Q: What does mBEEF give for Pt2BiTe3 (space group P-3m1)?
A: The density of states within about 0.4 eV of the Fermi level is 0.412 states/eV per atom.

Task: estimate the PBEsol+DMFT result for CoIn2 (space group I4/mcm).
Answer: largest lasting moment of a d shell in the paramagnet 0.238 μB, largest instantaneous moment of a d shell 1.403 μB and mass enhancement of the quasiparticles 1.397

Task: estimate the HISS result for a (100) film of BaRh2GeP (about 8 Å thick, with Ir for the outermost Rh).
Answer: work function 4.07 eV

Q: What does HSE give for the (10-10) surface of Cu2Si (space group P-62m) (21.9 Å film)?
A: The density of states within about 0.2 eV of the Fermi level is 0.251 states/eV per atom.

Q: What does r²SCAN give for a neutral missing sulfur atom (site 3 of 4) in TaTi2SnS8 (space group #12) (cell size N_atoms = 24)?
A: The density of states within about 0.4 eV of the Fermi level is 0.364 states/eV per atom.

Task: estimate the HSE result for TaTi4WRu6 (space group Imm2).
Answer: calculated band gap 0.00 eV

Task: estimate the r²SCAN result for Ga4Se3S2 (space group #12).
Answer: calculated band gap 0.00 eV

Q: What does PET-OMAD-S (machine-learned potential) give for Hf4Zn5GaAl6 (space group Cm) (close pair)?
A: The interaction energy of the pair (negative for attraction) is 0.114 eV.

Q: What does HISS give for a (001)-oriented surface of Mn6Co5Ni (space group #71) (18.0 Å thick) (remark: doubtful: the cells may be in different spin or electronic states, so their differences needn't come from the stated change)?
A: The magnetic moment is 2.66 μB/atom.

Q: What does rVV10 give for a 2D sheet of SnGe2Te3 (space group #156) (2-layer-thick film) (remark: doubtful)?
A: The work function is 3.80 eV.

Task: estimate the GGA-PBEsol result for a (010)-oriented surface of Pt5PdGe2Si (space group #38) (22.8 Å thick).
Answer: surface energy 1.49 J/m2

Task: estimate the r²SCAN result for a (010)-oriented surface of wurtzite-derived zinc titanium nitride (9.7 Å thick).
Answer: electron affinity 2.48 eV

Q: What does GGA-PBEsol give for Pb2Cd2Sn4Te3S5 (space group #8)?
A: The energy of mixing from PbCdSn2Te4 and PbCdSn2S4 in the Imma structure is 16.97 meV/atom.

Q: What does HSE give for sulfur at the oxygen position (site 4 of 11) in Bi4Ta2O11 (space group #2) (1 in every 22 substituted)?
A: The calculated widest gap near the Fermi level is 3.687 eV and the calculated gap between filled and empty levels is 3.687 eV.

Task: estimate the GGA-PBEsol result for MoRuIrO6 (space group #156).
Answer: transverse speed of sound in a polycrystal 3.223 km/s and elastic Debye temperature 509.2 K

Q: What does r²SCAN give for platinum at the gold position in Au2Sn3 (space group #167) (1 in every 12 substituted)?
A: The substitution energy is -0.98 eV.

Task: estimate the HSE result for a (11-20)-oriented surface of Zr2ZnN (space group #166) (8.1 Å thick) (remark: doubtful: it includes the strain energy of another functional's geometry).
Answer: surface energy 1.95 J/m2

Task: estimate the r²SCAN result for W substituting for V in Ta2VFe3 (space group R-3m) (1 in 4) (remark: doubtful).
Answer: lattice constant a 4.915 Å, lattice constant c 11.99 Å, mean distance from the doped site to its 6 nearest neighbours 2.492 Å and change in volume per atom 1.192 %

Q: What does PET-OMat-S (machine-learned potential) give for a (100)-oriented surface of Zn2VO4 (space group #12) (15.2 Å thick)?
A: The surface energy is 0.46 J/m2.

Task: estimate the PET-OMAD-S (machine-learned potential) result for a (110)-oriented surface of CaAg2TeSe4 (space group #74) (8.5 Å thick).
Answer: surface energy 0.29 J/m2

Task: estimate the LDA+SOC result for a neutral missing magnesium atom in MgZnGa6 (space group #123) (pure-element reservoirs, 32-atom supercell) (remark: doubtful: it includes the strain energy of another functional's geometry).
Answer: formation energy 0.74 eV

Q: What does DFT-LDA give for BaAlGaB2O7 (space group R3) (remark: doubtful: it includes the strain energy of another functional's geometry)?
A: The formation energy is -2.87 eV/atom.

Task: estimate the HSE result for a (100)-oriented surface of PdAuAg (space group #5) (6.9 Å thick) (remark: doubtful: it includes the strain energy of another functional's geometry).
Answer: surface energy 0.97 J/m2

Q: What does GGA-PBEsol give for LaYAgAl (space group F-43m)?
A: The density of states within about 0.4 eV of the Fermi level is 0.929 states/eV per atom.